DFT results

According to rev-vdW-DF2, SiF3I* dissociation to SiF3* + I* on the CoSi2(110) surface exposing both Co and Si has a Si-I separation at the saddle point for the dissociating bond of 2.59 angstrom, a magnitude of the imaginary vibrational wavenumber at the saddle point, slab kept rigid of 76 cm-1, a net adsorbate charge at the transition state from Bader analysis of -0.14 e and an E_ZPE(TS) − E_ZPE(IS) of -0.02 eV.